Calculated properties

At the r2SCAN with HSE06 band edges level, a Hg-on-Mg antisite (Hg_Mg) in rhombohedral HgMgO2 (R-3m) shows a photoluminescence linewidth at 300 K for recombination of a conduction-band electron with the defect in charge state +1 of 0.38 eV.

According to r2SCAN with HSE06 band edges, Ti vacancy in Ba2TiO4 (P21/c) (remark: further charges may be stable) has a (3+/2+) charge transition level above the VBM of 0.79 eV, a (3+/2+) charge transition level below the CBM of 4.94 eV, a (2+/+) charge transition level above the VBM of 1.54 eV, a (2+/+) charge transition level below the CBM of 4.19 eV, a (+/0) charge transition level above the VBM of 1.99 eV and a (+/0) charge transition level below the CBM of 3.74 eV.